DFT results

| formula | space group | case | method | remark | substitution energy [eV] |
|---|---|---|---|---|---|
| barium titanate | No. 6 | germanium substitutional on oxygen (next to 1 Ti), on 1 of 18 sublattice sites | r2SCAN | - | 9.41 |
| Hf3Zr3AuSb2 | No. 157 | bismuth substitutional on antimony, on 1 of 6 sublattice sites | MS0 | doubtful: it includes the strain energy of another functional's geometry | 0.90 |
| CaAuAl4Ge2 | No. 166 | indium substitutional on aluminum (next to 1 Au and 3 Ge), on 1 of 16 sublattice sites | MS0 | doubtful: it includes the strain energy of another functional's geometry | 0.41 |
| Ta2NbSi2 | No. 127 | manganese substitutional on niobium, on 1 of 6 sublattice sites | PBEsol | - | 0.77 |
| TiSnTaSe6 | No. 156 | arsenic substitutional on selenium (site 6 of 6), on 1 of 24 sublattice sites | rVV10 | doubtful | 0.98 |
| Al4TeSe2S | P3m1 | I substituting for S, 1 in 4 | rev-vdW-DF2 | doubtful: the cell, or its vacuum, may be too small for this result | 1.42 |
| Yb7Au3 | No. 186 | calcium substitutional on ytterbium (site 1 of 3), on 1 of 28 sublattice sites | r2SCAN | doubtful | 0.19 |
| Mg8Ag2In | No. 44 | gallium substitutional on indium, on 1 of 4 sublattice sites | PBEsol | - | -0.20 |
| Ti3AlC | No. 166 | sulfur substitutional on carbon, on 1 of 7 sublattice sites | PBEsol | - | 0.57 |
| YIrSi3 | I4mm | As substituting for Si (5-fold site), 1 in 15 | r2SCAN | - | 0.13 |
| VCoPt2 | No. 123 | iron substitutional on cobalt, on 1 of 8 sublattice sites | LDA | doubtful | -0.14 |
| Sc2Pt5Ge | Pbam | Lu substituting for Sc, 1 in 8 | HSE06 | - | 0.16 |
| Ti2CAs | R-3m | Nb substituting for Ti, 1 in 14 | r2SCAN | - | 0.56 |
| In5P2AsSb2 | Cm | O substituting for P, 1 in 6 | r2SCAN | - | -0.59 |
| Ni3Si | Pm-3m | Cd substituting for Si, 1 in 8 | PBEsol | - | 2.92 |
| Zr5InPb3 | No. 193 | gallium substitutional on indium, on 1 of 4 sublattice sites | r2SCAN | - | -0.94 |